DFT results

Ca2Pt4Ga3Sn (P-4m2, No. 115) by r²SCAN → formation energy -0.90 eV per atom
Hf3VZn8 (R3m, No. 160) by r²SCAN → formation energy -0.26 eV per atom
K3In3OsO8 (R-3m, No. 166) by r²SCAN → formation energy -1.65 eV per atom
RbYbHfF7 (Cmcm, No. 63) by r²SCAN → formation energy -3.91 eV per atom
Ca3Rh2Ge7 (Cmmm, No. 65) by r²SCAN → formation energy -0.54 eV per atom
ScTiP (Pnma, No. 62) by r²SCAN → formation energy -1.22 eV per atom
Ca8Mg2Al (Imm2) by r²SCAN → formation energy -0.05 eV per atom
ScZr2TiO (P4/mmm, No. 123) by r²SCAN → formation energy -1.20 eV per atom